First-principles data

Calculations on interstitial Cu in Ca2Nd2FeNb3O14 (P2/c) with r2SCAN+U (remark: 4f moments left out) yield a binding energy for single-Cu insertion of -2.24 eV, a lattice volume expansion due to a single copper interstitial of 12.5 Å^3 and a change in total magnetization of the cell upon insertion of one Cu atom of 1 μ_B.
With DFT-r2SCAN, we obtain for an interstitial copper atom (Cuᵢ) in Sc₂GeN (P6₃/mmc) a binding energy for single-Cu insertion of -0.55 eV, a lattice volume expansion due to a single copper interstitial of 12.9 Å^3 and a change in total magnetization of the cell upon insertion of one Cu atom of 0.00 μ_B.
With r2SCAN+rVV10, we obtain for an interstitial copper atom (Cuᵢ) in Ta₄BTe₈ (Pbam) a binding energy for single-Cu insertion of -0.18 eV, a lattice volume expansion due to a single copper interstitial of 9.6 Å^3 and a change in total magnetization of the cell upon insertion of one Cu atom of 0.00 μ_B.
Calculations on interstitial Cu in Ba4AlSi3 (Pmm2) with DFT-r2SCAN yield a binding energy for single-Cu insertion of -0.67 eV, a lattice volume expansion due to a single copper interstitial of 12.7 Å^3 and a change in total magnetization of the cell upon insertion of one Cu atom of -1.24 μ_B.
With DFT-r2SCAN, we obtain for interstitial Cu in akimotoite (MgSiO3) (R-3) (remark: may include the filling of a band) a binding energy for single-Cu insertion of -8.16 eV.
Calculations on an interstitial copper atom (Cuᵢ) in alpha-strontium metasilicate (C2/c) with DFT-r2SCAN yield a binding energy for single-Cu insertion of -3.59 eV, a lattice volume expansion due to a single copper interstitial of 6.9 Å^3 and a change in total magnetization of the cell upon insertion of one Cu atom of 1 μ_B.
Calculations on an interstitial copper atom (Cuᵢ) in Mo₃Pd₁₃ (Amm2) with DFT-r2SCAN yield a binding energy for single-Cu insertion of -2.94 eV, a lattice volume expansion due to a single copper interstitial of 22.3 Å^3 and a change in total magnetization of the cell upon insertion of one Cu atom of 0.00 μ_B.
Calculations on interstitial Cu in Zn2TeSe (P-4m2) with r2SCAN+rVV10 (remark: may include the filling of a band) yield a binding energy for single-Cu insertion of -2.51 eV.